DFT results

| Formula | System | Theory | Remark | Result |
|---|---|---|---|---|
| the gas-phase dissociative ionization e⁻ + HfCp2(NH2)2 → HfCp2(NH2)⁺ + NH2 + 2 e⁻ | - | B2GP-PLYP-D3(BJ)//ωB97X-D3(BJ) | not checked against measurements | minimum energy thermochemically required for the reaction at 0 K 9.01 eV |
| cluster of 3 ruthenium atoms on a (100)-oriented Si0.5Ge0.5 substrate whose (2×1) surface is passivated with one H per dimer atom | lowest-energy isomer located, incl. any surface reaction | rev-vdW-DF2 | the same calculation in r2SCAN+rVV10 missed its lab check; an atom lies within the surface; may include a change of the surface itself; it reacts with the surface, and a lower structure may well be missing | E_b = [n E_adatom/slab − E_cluster/slab − (n − 1) E_slab]/n 1.31 eV |
| amorphous phase of In-Ga-Zn-O with 5:1:3 cation stoichiometry | O atom (bonded to 4 In; 2.81 Å from the defect) at interstitial H (charge -1; as H on metal; nearest metals In at 2.0 Å, In at 2.1 Å, In at 2.3 Å, Zn at 2.8 Å and Ga at 3.4 Å) | r²SCAN | not checked against measurements; a learned potential made the glass; usually not the lowest form at this charge; without the cell's charged background, about 0.2 eV higher per unit of positive charge; with the core hole its sign may differ | ΔE_B(O 1s, initial state) with respect to the pristine-film O average 0.45 eV; initial-state O 1s core-level binding energy shift relative to the same atom in the defect-free structure 0.25 eV |
| Si3Ge (P-4m2) at a substitutional C doping level of 1.5×10²¹/cm³ (4.17% of Si positions) | ordered alloy, periodic array of neutral dopants, site beside 4 Si, at the undoped r2SCAN lattice, site symmetry -42m, no spin-orbit coupling | HSE06 on r2SCAN geometries | not checked against measurements; another form is close in energy, and other methods may prefer it | energy of the conduction valley at 0.33 of the way from Γ to Z relative to the band edge (undoped host) 0.180 eV; change on doping in the energy of the conduction valley at 0.33 of the way from Γ to Z relative to the band edge 0.069 eV |